{"compound": "CaLaCoN2", "space_group": "Pnma", "method": "r2SCAN meta-GGA", "bulk modulus [GPa]": 98}
{"compound": "ScHf3N", "space_group": "Pmn21", "method": "r2SCAN meta-GGA", "bulk modulus [GPa]": 120}
{"compound": "Ni2RhIr2", "space_group": "Immm", "method": "r2SCAN meta-GGA", "bulk modulus [GPa]": 268}
{"compound": "CaAg2Te2", "space_group": "P-3m1", "method": "r2SCAN+rVV10", "bulk modulus [GPa]": 49}